HSE06 with spin-orbit coupling gives tsumoite (bismuth monotelluride) a HSE06 energy gap without minus with spin-orbit interaction of 0.00 eV. HSE06 with spin-orbit coupling predicts that the scandium indium sulfide ScIn2S4 (space group Imma) has a HSE06 energy gap without minus with spin-orbit interaction of 0.00 eV. HSE06 with spin-orbit coupling gives intermetallic Ba2PbBi2 (space group Immm) a HSE06 energy gap without minus with spin-orbit interaction of 0.00 eV. HSE06 with spin-orbit coupling predicts that the strontium copper antimonide SrCu2Sb2 (space group P4/nmm) has a HSE06 energy gap without minus with spin-orbit interaction of 0.00 eV. HSE06 with spin-orbit coupling gives AgSbTe (space group C2/m) a HSE06 energy gap without minus with spin-orbit interaction of 0.00 eV. HSE06 with spin-orbit coupling gives ZrSbSe (space group Immm) a HSE06 energy gap without minus with spin-orbit interaction of 0.00 eV. HSE06 with spin-orbit coupling gives laitakarite (Bi4Se3) (space group R-3m) a HSE06 energy gap without minus with spin-orbit interaction of 0.00 eV. HSE06 with spin-orbit coupling gives AuBiSb (space group C2) a HSE06 energy gap without minus with spin-orbit interaction of 0.00 eV.